gas-phase dissociative electron attachment e⁻ + SiCpCl → SiCl + Cp⁻
functional: PBE0-D3(BJ)//ωB97X-D3(BJ)
remark: not checked against measurements
thermodynamic energy threshold E<sub>thr</sub> at 0 K: 1.46 eV

Co(CO) + Br⁺ + 2e⁻ channel in the electron ionization of gas-phase CoBr(CO)
functional: ωB97M-V//ωB97X-D3(BJ)
remark: not checked against measurements; spin-contaminated
thermodynamic energy threshold E<sub>thr</sub> at 0 K: 15.80 eV

reaction SiHClBrI(g) + e⁻ → SiClBrI⁻(g) + H(g)
functional: PBE0-D3(BJ)//ωB97X-D3(BJ)
remark: not checked against measurements
thermodynamic energy threshold E<sub>thr</sub> at 0 K: 0.50 eV

V(NH<sub>2</sub>) + O⁻ channel of DEA to gaseous VO(NH<sub>2</sub>)
functional: ωB97M-V//ωB97X-D3(BJ)
remark: not checked against measurements; unsure, as CCSD(T) disagrees
thermodynamic energy threshold E<sub>thr</sub> at 0 K: 4.69 eV

the gas-phase dissociative ionization e⁻ + YCl3(OMe2) → YCl3 + Me2O⁺ + 2 e⁻
functional: B2GP-PLYP-D3(BJ)//ωB97X-D3(BJ)
remark: not checked against measurements
thermodynamic energy threshold E<sub>thr</sub> at 0 K: 11.34 eV

gas-phase dissociative electron attachment e⁻ + SiCl2(SMe) → SiCl(SMe)⁻ + Cl
functional: B2GP-PLYP-D3(BJ)//ωB97X-D3(BJ)
remark: not checked against measurements
thermodynamic energy threshold E<sub>thr</sub> at 0 K: 1.95 eV

gas-phase dissociative ionization e⁻ + Ru(NMe2) → Ru⁺ + NMe2 + 2 e⁻
functional: PBE0-D3(BJ)//ωB97X-D3(BJ)
remark: not checked against measurements; an atom's spin-orbit lowering may be too small
thermodynamic energy threshold E<sub>thr</sub> at 0 K: 9.50 eV

MoH<sub>5</sub> + H⁻ channel of DEA to gaseous MoH<sub>6</sub>
functional: PBE0-D3(BJ)//ωB97X-D3(BJ)
remark: not checked against measurements
thermodynamic energy threshold E<sub>thr</sub> at 0 K: 1.90 eV

the gas-phase dissociative ionization e⁻ + SiCl2Br → SiCl2 + Br⁺ + 2 e⁻
functional: PBE0-D3(BJ)//ωB97X-D3(BJ)
remark: not checked against measurements
thermodynamic energy threshold E<sub>thr</sub> at 0 K: 14.08 eV

the gas-phase dissociative electron attachment e⁻ + MoCp(allyl) → MoCp + allyl⁻
functional: PBE0-D3(BJ)//ωB97X-D3(BJ)
remark: not checked against measurements; a ground state's spin is unsure
thermodynamic energy threshold E<sub>thr</sub> at 0 K: 3.21 eV

GeFCl + F⁺ + 2e⁻ channel in the electron ionization of gas-phase GeF<sub>2</sub>Cl
functional: PBE0-D3(BJ)//ωB97X-D3(BJ)
remark: not checked against measurements
thermodynamic energy threshold E<sub>thr</sub> at 0 K: 20.45 eV

the gas-phase dissociative electron attachment e⁻ + Si(vinyl)Cl → SiCl + C2H3⁻
functional: CCSD(T)//ωB97X-D3(BJ)
remark: not checked against measurements
thermodynamic energy threshold E<sub>thr</sub> at 0 K: 2.92 eV

the gas-phase dissociative ionization e⁻ + BH2(CO) → BH(CO) + H⁺ + 2 e⁻
functional: B2GP-PLYP-D3(BJ)//ωB97X-D3(BJ)
remark: not checked against measurements
thermodynamic energy threshold E<sub>thr</sub> at 0 K: 17.39 eV

gas-phase dissociative electron attachment e⁻ + NiCp(OH) → NiCp⁻ + OH
functional: PBE0-D3(BJ)//ωB97X-D3(BJ)
remark: not checked against measurements; a ground state's spin is unsure
thermodynamic energy threshold E<sub>thr</sub> at 0 K: 3.27 eV

gas-phase As(OH)<sub>2</sub>⁺ production via e⁻ + As(OH)<sub>3</sub> → As(OH)<sub>2</sub>⁺ + OH + 2e⁻
functional: B2GP-PLYP-D3(BJ)//ωB97X-D3(BJ)
remark: not checked against measurements
thermodynamic energy threshold E<sub>thr</sub> at 0 K: 11.34 eV

gas-phase dissociative ionization e⁻ + Ni(CO)3(PMe3) → Ni(CO)3⁺ + PMe3 + 2 e⁻
functional: r²SCAN-D4//ωB97X-D3(BJ)
remark: not checked against measurements; the double hybrid and the other functionals disagree
thermodynamic energy threshold E<sub>thr</sub> at 0 K: 10.30 eV

gas-phase dissociative electron attachment e⁻ + Htriaz → (CH3)2CHNHNNC(CH3)2⁻ + H, parent molecule: 1,3-diisopropyltriazene
functional: PBE0-D3(BJ)//ωB97X-D3(BJ)
remark: not checked against measurements
thermodynamic energy threshold E<sub>thr</sub> at 0 K: 2.65 eV

electron-induced heterolysis AlH(OH) → AlH⁺ + OH⁻ in the gas phase
functional: CCSD(T)//ωB97X-D3(BJ)
remark: not checked against measurements
thermodynamic energy threshold E<sub>thr</sub> at 0 K: 10.52 eV

the gas-phase dissociative ionization e⁻ + TiF(OH) → Ti(OH)⁺ + F + 2 e⁻
functional: r²SCAN-D4//ωB97X-D3(BJ)
remark: not checked against measurements; an electronic state is unsure
thermodynamic energy threshold E<sub>thr</sub> at 0 K: 13.03 eV

gas-phase ion-pair formation e⁻ + AlCl(OiPr) → Al(OiPr)⁺ + Cl⁻ + e⁻
functional: r²SCAN-D4//ωB97X-D3(BJ)
remark: not checked against measurements
thermodynamic energy threshold E<sub>thr</sub> at 0 K: 8.02 eV

CrOBr<sub>2</sub> + Br⁻ channel of DEA to gaseous CrOBr<sub>3</sub>
functional: PBE0-D3(BJ)//ωB97X-D3(BJ)
remark: not checked against measurements
thermodynamic energy threshold E<sub>thr</sub> at 0 K: -1.63 eV

the gas-phase dissociative ionization e⁻ + PtCl4 → PtCl3⁺ + Cl + 2 e⁻
functional: ωB97M-V//ωB97X-D3(BJ)
remark: not checked against measurements
thermodynamic energy threshold E<sub>thr</sub> at 0 K: 11.71 eV

WF<sub>2</sub> + H⁺ + 2e⁻ channel in the electron ionization of gas-phase WHF<sub>2</sub>
functional: r²SCAN-D4//ωB97X-D3(BJ)
remark: not checked against measurements; a ground state's spin is unsure
thermodynamic energy threshold E<sub>thr</sub> at 0 K: 16.54 eV

gas-phase dissociative electron attachment e⁻ + TeH(SiMe3) → TeH⁻ + SiMe3
functional: B2GP-PLYP-D3(BJ)//ωB97X-D3(BJ)
remark: not checked against measurements
thermodynamic energy threshold E<sub>thr</sub> at 0 K: 0.99 eV